compound; case; theory; quadrupolar coupling constant CQ of ¹¹⁵In [MHz]; Voronoi spin population of the atom [electrons]
cubic indium(III) oxide; Cu_In, charge -1, spin 1/2, on the In site with 6 O at a mean 2.19 Å, about C2 symmetry, nucleus: In with 6 O at 2.15 to 2.23 Å, 3.29 Å from the atom with the most spin, mean of 2 alike; PBEsol on HSE06 geometries; 93.6; -0.001